Simulation summary

TeBr4 [I-43m] by r2SCAN+D4 -> density 4.22 g/cm³, energy above competing phases -121 meV/atom [experiment: TeBr4 (C2/c): density = 4.3 g/cm³]
PbO [Pmmn] by optB86b-vdW -> net moment 0.0 μB per atom
Mn$_2$Rb$_3$Ge$_2$O$_8$ [P1] by DFT-PBE -> net moment 0.0 μB per atom
Be$_4$URbP$_4$ [P4/mmm] by DFT-r2SCAN -> energy of formation -0.6 eV per atom